DFT results

KBeP3O9 (P212121) / DFT-HSE06 / calculated band gap Eg 7.65 eV
BaZn(O2)2 (F222) / DFT-HSE06 / calculated band gap Eg 3.98 eV
TlBi (I41/amd) / r²SCAN+rVV10 / calculated band gap Eg 0.00 eV
NF3 (P-3) / DFT-HSE06 / calculated band gap Eg 9.01 eV
GaAlSb2 (P-4m2) / DD-RSH-CAM with spin-orbit coupling / calculated band gap Eg 1.26 eV
Rb2K2CuCdSnAs (Pmma) / DFT-r2SCAN / calculated band gap Eg 0.61 eV
LiSrO (P4/nmm) / DFT-PBEsol / calculated band gap Eg 0.00 eV
zinc-blende CdTe (F-43m) / DD-r²SCANH with spin-orbit coupling / calculated band gap Eg 1.59 eV; vs experimental value: band gap 1.49 eV (300 K)